{"compound": "reaction of adsorbed HCl with adsorbed O to give adsorbed OH and adsorbed Cl on the (110) surface of RhAl terminated by both Al and Rh", "method": "harmonic transition-state theory on RPBE//rev-vdW-DF2", "remark": "no saddle, as the path falls straight to the products", "log10(kf/s⁻¹) at 200 °C, per site at unit coverages": 13.0, "log10(kf/s⁻¹) at 300 °C, per site at unit coverages": 12.9, "log10(kf/s⁻¹) at 400 °C, per site at unit coverages": 12.7, "log10(k_rev/s⁻¹) at 300 °C, per site at unit coverages": 7.6}